First-principles data

[CHGNet 0.3.0 (machine-learned potential)] monoclinic Ni3CoSi8 (No. 12), +2% (100) biaxial strain, out-of-plane dimension fixed: strain energy Es = 8.528 meV atom⁻¹, average of the two in-plane principal stresses (tension taken as positive) = 5.018 GPa
[MACE-MPA-0 (machine-learned potential)] PtPdSi2 (Pmn21), +1.6% biaxial strain in the (100) plane: strain energy Es = 4.673 meV atom⁻¹, average of the two in-plane principal stresses (tension taken as positive) = 3.095 GPa
[PET-MAD-S 1.6 (machine-learned potential)] 27R-SiC, under uniaxial strain of -1.6% in the [11-20] direction: strain energy Es = 3.617 meV atom⁻¹, uniaxial stress (+ tensile, − compressive) = -7.057 GPa
[PET-OMAD-S (machine-learned potential)] trigonal Pt2SrBaAs2 (No. 164), under uniaxial strain of -2% in the [11-20] direction: strain energy Es = 1.876 meV atom⁻¹, uniaxial stress (+ tensile, − compressive) = -1.263 GPa
[PBE+D3(BJ)] Mo3ReS8 (Pmm2), +2% biaxial strain in the (010) plane: strain energy Es = 9.047 meV atom⁻¹, average of the two in-plane principal stresses (tension taken as positive) = 4.073 GPa
[PET-OMat-S (machine-learned potential)] monoclinic AlGa2InAs4 (No. 8), under uniaxial strain of -1.5% in the [001] direction: strain energy Es = 1.551 meV atom⁻¹, uniaxial stress (+ tensile, − compressive) = -1.320 GPa
[GFN1-xTB (tight binding)] monoclinic Ni2CoIrSi4 (No. 6), (001) plane strained biaxially by +1.2% (remark: doubtful: it relaxed to a cell whose proportions differ from the given one's by over 8%): strain energy Es = 2.476 meV atom⁻¹, average of the two in-plane principal stresses (tension taken as positive) = 2.173 GPa
[DFT-PBEsol] orthorhombic ordered CaMg1.75Zn0.25 (No. 38), (001) plane strained biaxially by +2% (remark: doubtful): strain energy Es = 3.868 meV atom⁻¹
[DFT-PBEsol] tetragonal Bi2O2Se (No. 139), +1.6% (110) biaxial strain, out-of-plane dimension fixed: strain energy Es = 5.187 meV atom⁻¹, average of the two in-plane principal stresses (tension taken as positive) = 2.950 GPa
[MACE-MPA-0 (machine-learned potential)] orthorhombic VTaO4 (No. 65), +1.6% (001) biaxial strain, out-of-plane dimension fixed: strain energy Es = 6.871 meV atom⁻¹, average of the two in-plane principal stresses (tension taken as positive) = 5.740 GPa
[DFT-PBEsol] orthorhombic GeSc2SeTe3 (No. 44), under uniaxial strain of -0.75% in the [001] direction: strain energy Es = 0.533 meV atom⁻¹, uniaxial stress (+ tensile, − compressive) = -0.801 GPa
[PBE+D3(BJ)] Sn2PtSe6 (P-3m1), -2.4% uniaxial strain along [11-20]: strain energy Es = 4.195 meV atom⁻¹, uniaxial stress (+ tensile, − compressive) = -2.429 GPa
[DFT-PBEsol] monoclinic ordered Sn0.5Si0.5O2 (No. 7), (001) plane strained biaxially by +1%: strain energy Es = 0.672 meV atom⁻¹, average of the two in-plane principal stresses (tension taken as positive) = 0.673 GPa
[DFT-PBEsol] monoclinic Al3Ga5As2Sb6 (No. 6), under uniaxial strain of +2.4% in the [010] direction: strain energy Es = 3.449 meV atom⁻¹, uniaxial stress (+ tensile, − compressive) = 1.752 GPa
[DFT-PBEsol] tetragonal ordered Mg0.6Cd0.4O (No. 139), (100) plane strained biaxially by +1.2%: strain energy Es = 2.589 meV atom⁻¹, average of the two in-plane principal stresses (tension taken as positive) = 3.273 GPa
[PET-OMat-S (machine-learned potential)] CdCu3O4 (Pm), +2.4% biaxial strain in the (001) plane: strain energy Es = 4.700 meV atom⁻¹, average of the two in-plane principal stresses (tension taken as positive) = 2.524 GPa